First-principles data

* Ca-V co-doped wurtzite AlN with 16.7% Ca and 8.33% V on the cation sites, σ = 0, Al36Ca8V4N48 SQS (one configuration), homogeneous P reversal, wurtzite → h-BN-like → inverted wurtzite: r2SCAN (remark: not checked against measurements) energy barrier for polarization reversal 239.8 meV per formula unit, ΔE between final and initial polarization states, E_final − E_initial, with dopants kept on their original sites 19.0 meV per formula unit, half of the polarisation reversal 2P_s along the c-axis 126.3 μC/cm²
* gas-phase reaction Ta(NEt)Cl3 → Ta(NEt)Cl2 + Cl: PBE0-D3(BJ) BDE at 298 K 472.4 kJ mol⁻¹, reaction entropy at 298 K and 1 bar 142 J/(mol K)
* osmium (space group P63/mmc, hexagonal), vacancy-mediated Cu diffusion, substituting for Os, as a complex with a vacant Os site: r2SCAN Bader charge on Cu at the saddle point 0.13 e, transition-state copper magnetic moment 0.01 μ_B, relaxation volume at the saddle point -3.4 Å³, minimum Cu-Os distance at the transition state 2.41 angstrom
* aqueous Si–N cleavage of the Si(NHSiH3)2F-NHSiH3 cluster model of SiN_x with water as the reactant and H3PO4 as the promoter, plus 3 explicit H2O, etchant conc. 1 M, proceeding associatively: ωB97M-V/C-PCM//B3LYP-D4 (remark: this method missed its lab check; ωB97M-V's Si-N barriers are far below those from measured etch rates) Gibbs free energy of activation ΔG‡ at 25 °C for the greatest climb from the reactants or any previously reached minimum (whether or not on the path) 66.4 kJ mol⁻¹, common logarithm of the transition-state theory (TST) rate per bond per second in 1 molar etchant at 25 °C 1.2
* reactant complex of the gas-phase reaction Hf(N(CH3)2)4 + cyclo[NHSiH2NHSiH2] → Hf(cyclo[NSiH2NHSiH2])(N(CH3)2)3 + HN(CH3)2, singlet; second reactant: a molecular model of a silazane ring of two Si; surface modeled: silicon nitride: PW6B95-D3(BJ)//ωB97X-D3(BJ) (remark: not checked against measurements; a structure keeps a stray imaginary mode) enthalpy relative to the separated reactants at 298 K -86.4 kJ mol⁻¹
* K solute at the Σ7(321)[-111] STGB of fcc Au, A = 0.95 nm² per solute: r2SCAN (remark: not checked against measurements) solute energy at the most stable free-surface site on either side of the fracture, relative to substitutional solution in bulk Au (negative = segregates) -2.82 eV
* two-atom system of uncharged O and Ni in free space, lowest-energy state found, classical scattering from the repulsive branch, as a function of c.m. collision energy: scalar-relativistic ωB97M-V (remark: not checked against measurements) cross section for momentum transfer at an energy of 100 eV 2.05 Å², cross section for momentum transfer at an energy of 300 eV 1.18 Å², cross section for momentum transfer at an energy of 1000 eV 0.595 Å², cross section for momentum transfer at an energy of 3000 eV 0.264 Å²
* the gas-phase ligand exchange MoCl5 + SiH3N(CH3)2 → Mo(N(CH3)2)Cl4 + SiH3Cl: ωB97X-D3(BJ) entropy of reaction at 298 K and 1 bar -3.2 J/(mol K), change in zero-point energy on reaction -0.9 kJ mol⁻¹
* initially clean amorphous HfO2 after adsorption of 0.8 HF/nm², 1.20 nm^2 surface supercell: r2SCAN+rVV10 (remark: from a provisional projection; one patch of a glass that a learned potential made) mean F-Hf ICOHP for added F bonded to 1 Hf -7.09 eV, average F–Hf ICOBI of added F atoms coordinated to 1 Hf 0.84
* Cl→Ru substitution (Cl in place of Ru) at the Σ3 (111)[1-10] symmetric tilt GB in CsCl-structure RuAl, substituting for Ru 3.4 Å from the boundary plane, one solute atom per 0.62 nm²: r2SCAN (remark: not checked against measurements) segregation energy from substitutional solution in the RuAl bulk (negative when the solute is bound) -0.01 eV
* amorphous In-Ga-Zn oxide (In:Ga:Zn = 2:1:3), O atom (bonded to 2 In and 1 Ga; 3.48 Å from the defect) at an O vacancy (charge +2; the missing O was bonded to 2 In and 2 Zn; nearest metals Zn at 2.5 Å, Zn at 2.5 Å, In at 2.5 Å, In at 3.0 Å and Zn at 3.1 Å): r2SCAN (remark: not checked against measurements; a learned potential made the glass; without the cell's charged background, about 0.2 eV higher per unit of positive charge; with the core hole its sign may differ) initial-state contribution to the O 1s binding energy shift from the average over O atoms in the defect-free film 0.57 eV, initial-state O 1s core-level binding energy shift relative to the same atom in the defect-free structure 0.51 eV
* wurtzite GaN with Zn on 8.33% of the cation sites and Ti on 8.33% of the cation sites, (0001) film at 0% biaxial strain, one quasi-random Ga40Zn4Ti4N48 cell: PBEsol (remark: not checked against measurements) a-axis lattice constant 3.199 angstrom, c-axis length 5.183 angstrom
* non-crystalline Ga-Zn oxide of metal composition Ga:Zn = 1:5, Ga atom (with a share of the trapped electrons; neighbours O at 1.84, 1.89 and 1.95 Å; nearest metal Zn at 2.34 Å; 2.46 Å from the defect) at an O vacancy holding one H (charge -1; as H on metal; the missing O was bonded to 2 Ga and 1 Zn; nearest metals Ga at 1.7 Å, Zn at 1.8 Å, Ga at 2.5 Å, Zn at 3.1 Å and Zn at 3.3 Å): r2SCAN ΔSCF (remark: not checked against measurements; a learned potential made the glass; metals trap two of the electrons, and in HSE06 such forms are almost never as stable as charge +1; without the cell's charged background, about 0.2 eV higher per unit of positive charge) XPS chemical shift ΔEb of the Ga 2p level relative to its mean in the defect-free film -0.43 eV
* silicon, In-vacancy complex, charge -2, spin 1/2, about C2h symmetry, nucleus: Si with 4 Si at 2.36 to 2.38 Å, 3.94 Å from the atom with the most spin, mean of 4 alike: HSE06 (remark: the isotropic part lacks core polarization) ²⁹Si a_iso -9.49 MHz, anisotropic ²⁹Si hyperfine constant b (A∥ = a + 2b) -1.44 MHz
* copper(I) oxide (space group Pn-3m, cubic), pair made of an interstitial H atom and an interstitial H atom, most stable geometry for each charge state: HSEsol (remark: the supercell may bias an open shell's anisotropy; not checked against measurements) min eig(Pij), elastic dipole tensor, q = +1, EF − E_VBM = 0 (positive for expansion) 9.9 eV, median eigenvalue of Pij for q = +1 and EF = Ev (positive = lattice expansion) 11.0 eV, highest elastic dipole principal value for the defect with charge +1, Fermi level at the top of the valence band (expansion positive) 12.6 eV
* amorphous SiO2 after drying, with 1.4 free OH/nm² and exposed, strained Si centers, N atom (bonded to 2 C and Si) of intact adsorbed SiMe2(NMe2)2, surface concentration Γ = 0.69 nm⁻²: r2SCAN ΔSCF on r2SCAN+rVV10 geometries (remark: not checked against measurements; one small patch, and a learned potential made the glass; the surface is metastable, as it has a lower form) nitrogen 1s core-level shift (CLS) vs. the N atom with 2 C and one Si as nearest neighbours in the free SiMe2(NMe2)2 molecule 1.37 eV, initial-state component of the N 1s chemical shift with respect to N with one Si and 2 C neighbours in bis(dimethylamino)dimethylsilane vapour 1.99 eV, relaxation part of the N 1s BE shift with respect to N bonded to 2 C and one Si in gas-phase BDMADMS -0.62 eV
* B_Ni substitutional defect 3.8 Å beneath the Ni-terminated (100) surface of δ-Ni2Si, indexed with b < a < c, B off-site after relaxation: rev-vdW-DF2 B height above the topmost atoms of the clean surface -1.93 angstrom, B displacement from the ideal lattice site 1.85 angstrom, shortest B–Ni distance 2.05 angstrom, shortest B–Si distance 2.26 angstrom, QTAIM charge of B -0.23 e, largest shift in a host atom's position 0.85 angstrom
* gaseous SiBr2, name: dibromosilylene: B2GP-PLYP-D3(BJ)//ωB97X-D3(BJ) (remark: not checked against measurements) EA_v 1.14 eV, EA_adiab 1.43 eV, negative-ion vertical detachment energy 1.62 eV
* Si(001) 2×1 surface, H-terminated away from the reaction site, with one As atom immediately beneath the site, reaction Cl* + H* → HCl(g) (recombinative desorption) at the two atoms of one dimer (Si-Cl and Si-H), periodic surface cell, 2.36 nm²: r2SCAN+rVV10 (remark: not checked against measurements) energy of reaction to the adsorbed products (desorption not included) 1.98 eV
* a-SiCN:H (39 at.% H, Si36N22C28H54), reaction Si-C + H2 → Si-H + H-C of one molecule with one Si-C bond, for one 1.85 Å bond taken as typical, with C (coordinated to 1 H and 3 Si, at 106°, 110° and 116° to the bond) displaced from the attacked Si (coordinated to 1 H, 1 N and 2 C): r2SCAN+rVV10 (remark: the glass is a bond-switching model; other bonds change too) ZPE correction to the barrier measured from the separated reactants (free gas and empty glass) 0.13 eV
* reaction TiBr4(g) + 13/2 [Al(CH3)2Cl]2(g) + 13/2 H2(g) → Al3Ti(s) + 26/3 Al(CH3)3(g) + 4/3 AlBr3(g) + 13 HCl(g): optB88-vdW//rev-vdW-DF2 (remark: this method missed its lab check, putting depositions too far uphill) ΔE_elec of reaction 24.57 eV, free energy of reaction, ΔGr, at 200 °C and a partial pressure of 1 bar for each gas 16.97 eV, free energy of reaction, ΔGr, at 300 °C and a partial pressure of 1 bar for each gas 15.49 eV, free energy of reaction, ΔGr, at 400 °C and a partial pressure of 1 bar for each gas 14.04 eV
* low-density amorphous structure of InGaZnO4 at 4.75 grams per cubic centimetre, Ga atom (neighbours O at 1.81, 1.87, 1.90 and 1.93 Å; nearest metal Zn at 2.94 Å; 3.75 Å from the defect) at an O vacancy (charge +2; the missing O was bonded to 1 In and 2 Ga; nearest metals In at 2.0 Å, Ga at 2.7 Å, Ga at 3.0 Å, Ga at 3.2 Å and Ga at 3.7 Å): LAK ΔSCF on r2SCAN geometries (remark: not checked against measurements; a learned potential made the glass; includes a lasting rearrangement of the glass; without the cell's charged background, about 0.2 eV higher per unit of positive charge) XPS chemical shift ΔEb of the Ga 2p level relative to its mean in the defect-free film 0.04 eV
* alpha-Al2O3 (space group R-3c), Ru on Al's site: HSE06 (remark: a further charge may be stable) upper limit of the stable charge-state range 2 e, lowest stable charge state -5 e
* amorphous Si3N4 with 4.3 NH2 and 4.3 NH per 100 Å² of surface, reaction [C4H7O2]* + HfCp(NMe2)3 → NMe2* + [C4H7O2]Hf(C5H5)(NMe2)2 (HfCp(NMe2)3 = (cyclopentadienyl)tris(dimethylamido)hafnium) at a full inhibitor layer of butanoic acid (bound by nPrCOOH + NH2* → C4H7O2* + NH3; 4.3 per nm²), simulation cell cross-section 1.16 nm²: ωB97M-V//r2SCAN+rVV10 (remark: not checked against measurements; from a constrained structure, not a true saddle; its edge-sharing tetrahedra may be unusually reactive; one patch of a glass that a learned potential made; the slab has a lower form) transition-state energy relative to the separated reactants 5.46 eV, activation energy Ea referenced to the adsorbed state 6.48 eV